Calculated properties

Formula, Symmetry, Theory, ρ × λ (worst axis) [×10⁻¹⁶ Ω m²]
La2Rh3IrP4, P-4m2, DFT-r2SCAN, 45.7
AuSnGeAs, R3m, r2SCAN+rVV10, 18.7
Ni5SnAs, P4/mmm, DFT-r2SCAN, 12.5
Ag6AuGa, P4/mmm, DFT-r2SCAN, 12.9
ScPd7Ge2, I4/mmm, DFT-r2SCAN, 20.6
MgNiSi, I4/mmm, DFT-r2SCAN, 28.1
Ag3AuZn3, Cmmm, DFT-r2SCAN, 14.0
LuPtSi, Pnma, DFT-r2SCAN, 25.4
LuMg3Rh4, R-3m, DFT-r2SCAN, 11.7
ScZn2Al, Ama2, DFT-r2SCAN, 16.1
Ca3Pt2Zn9, Immm, DFT-r2SCAN, 20.5
HfV3C2As2, P3m1, DFT-r2SCAN, 21.9